Within r²SCAN, K3Na2LiTeO6 (Cc) is found to have a high-frequency dielectric constant ε_∞ of 2.79, an ε_ionic of 7.05, a refractive index of 1.67, a linear birefringence of 0.033, a sub-bandgap reflectance of 0.063 and an electronic polarizability volume of 16.6 Å³ per formula unit.
Within r2SCAN and r2SCAN+rVV10, Cu2GaAlTe4 (I-4, #82) is found to have a high-frequency dielectric constant ε_∞ of 9.99, an ε_ionic of 1.64, a refractive index of 3.16, a linear birefringence of 0.000, a sub-bandgap reflectance of 0.270 and an electronic polarizability volume of 38.6 Å³ per formula unit.
Within r2SCAN+U and HSE06, RbMnCl3·2H2O (P-1) (remark: has imaginary modes) is found to have a high-frequency dielectric constant ε_∞ of 2.59, a refractive index of 1.61, a linear birefringence of 0.078, a sub-bandgap reflectance of 0.054, an electronic polarizability volume of 14.8 Å³ per formula unit and a highest longitudinal-optic (LO) polar mode frequency of 3659 cm⁻¹.
Within r2SCAN+U and HSE06, SnV3O9 (Cc, #9) is found to have a high-frequency dielectric constant ε_∞ of 3.91, an ε_ionic of 5.48, a refractive index of 1.98, a linear birefringence of 0.082, a sub-bandgap reflectance of 0.108 and an electronic polarizability volume of 24.7 Å³ per formula unit.